| Compound | Case | Method | Remark | Hf 4f7/2 BE (vs. E_vac of the adsorbate-free surface, one-point calibration to experiment) [eV] |
|---|---|---|---|---|
| fluorinated m-HfO2(001) with 7.6 bridging F/nm² | surface Hf atom (bonded to 4 O and 2 F, and to Cl of the adsorbate; 1.1 Å below the adsorbate-free surface's top heavy atom) beside intact adsorbed TiCl4, adsorbate coverage of 0.95 per nm² | r²SCAN ΔSCF on r²SCAN+rVV10 geometries | its lab check passed, but had no case like this; one of several forms of this termination; the surface is metastable, as it has a lower form; its calibration, in a metal, may not carry over; less sure for a transition metal in a compound | 23.06 |